HISS predicts that the (110) surface of RuAsSe (space group P21/c) (8.2 Å film) has an ionization potential of 5.59 eV.

HSE06 predicts that the (0001) surface plane of Sr4HgPb2 (space group R-3m) (9.2 Å thick layer) has a theoretical lowest direct bandgap of 0.762 eV.

PBEsol predicts that a (100) film of Ti2Pd2In (about 11 Å thick (on the ordered crystal's own axes), with Ag for the outermost Pd) has a spin polarisation of the electronic states near the Fermi level of 5.08 % and a maximum site-projected spin moment of 0.897 μ_B.

rVV10 predicts that an isolated sheet of NbWSSe3 (space group Pmn21) (3-layer) has a N(E) within ~0.2 eV of EF of 0.479 states/eV per atom.